Within r2SCAN+rVV10, the (10-11) surface of RbTbSe2 (R-3m) (top layer a half layer of Rb, then Se) is found to have a surface energy of 0.6 J/m^2.
Within r2SCAN, the (0 1 0) surface of BaPdSi2 (Pmmn) (top layer Si, then BaPd) is found to have a surface energy of 1.0 J/m^2.
Within r2SCAN, the (1 1 2) surface of CuO (P42/mmc) (top layer CuO, then CuO) is found to have a surface energy of 1.2 J/m^2.
Within r2SCAN, the (1 0 2) surface of Hf3ZrO8 (P-1) (top layer 4 O, then 2 O) is found to have a surface energy of 1.6 J/m^2.
The (0001) surface of CoNb4S8 (P63/mmc) (top layer a half layer of Co, then 4 S) was studied in r2SCAN, where its surface energy equals 0.5 J/m^2.
Within r2SCAN+rVV10, the (1 1 1) surface of B2 ThTe (top layer a half layer of Th, then Te) is found to have a surface energy of 1.3 J/m^2.
Within r2SCAN, the (0 1 0) surface of CaTiN2 (Pmmn) (top layer CaTiN2, then CaTiN2) is found to have a surface energy of 1.3 J/m^2.
The (1 1 0) surface of LaAuZn3 (Cmcm) (top layer Au, then La) was studied in r2SCAN, where its surface energy equals 1.0 J/m^2.
The (1 1 1) surface of Li4GeO4 (Cmcm) (top layer O, then Li and 2 Li) was studied in r2SCAN, where its surface energy equals 0.9 J/m^2.
The (0 0 1) surface of C12H12BN8Tl (P-1) (top layer H (out of NH), then a half layer of C2H2, C, H, N (out of NH) and Tl) was studied in r2SCAN+rVV10, where its surface energy equals 0.1 J/m^2.
Within r2SCAN, the (2 0 1) surface of beta-BaZrF6 (top layer 4 F, then 2 F) is found to have a surface energy of 0.4 J/m^2.
The (1 0 0) surface of cubic Laves phase LaAl2 (Fd-3m) (top layer a half layer of La, then 2 Al) was studied in r2SCAN, where its surface energy equals 1.3 J/m^2.
Within r2SCAN, the (10-10) surface of Mg3MnH7 (P63/mmc) (top layer Mg2H3, then 4 H) is found to have a surface energy of 0.6 J/m^2.
The (0 0 1) surface of CrNbN (P4/nmm) (top layer N, then Nb) was studied in r2SCAN, where its surface energy equals 1.2 J/m^2.
Within r2SCAN, the (10-10) surface of Fe6Al2B (P-62m) (top layer Fe, then Al) is found to have a surface energy of 2.0 J/m^2.
The (0001) surface of Y2Rh3Ge (R-3m) (top layer a half layer of Ge, then Y) was studied in r2SCAN, where its surface energy equals 1.7 J/m^2.
The (0 0 1) surface of TaNb5Sb2 (P-4m2) (top layer a half layer of Nb, then Nb2Sb) was studied in r2SCAN, where its surface energy equals 2.2 J/m^2.
The (1 0 1) surface of HfTaN (P4/nmm) (top layer Hf, then Ta) was studied in r2SCAN, where its surface energy equals 2.8 J/m^2.
The (0 0 1) surface of Os2Al3 (I4/mmm) (top layer Al, then Os) was studied in r2SCAN, where its surface energy equals 1.5 J/m^2.
The (1 0 0) surface of ErTiSi (P4/nmm) (top layer ErTiSi, then ErTiSi) was studied in r2SCAN, where its surface energy equals 1.7 J/m^2.
Within r2SCAN, the (0 1 0) surface of Na2UTeO7 (Ama2) (top layer a half layer of Na2Te2, then O and 2 O) is found to have a surface energy of 1.1 J/m^2.
Within r2SCAN, the (10-14) surface of SrZnCr2O8 (R-3) (top layer O, then O, O, O and SrZnCr2) is found to have a surface energy of 0.3 J/m^2.
The (1 0 2) surface of Ba3BPS7 (Pnma) (top layer 2 S, then Ba2S2) was studied in r2SCAN+rVV10, where its surface energy equals 0.4 J/m^2.
Within r2SCAN, the (1 1 0) surface of tetragonal BaWO4 (top layer O, then O) is found to have a surface energy of 0.6 J/m^2.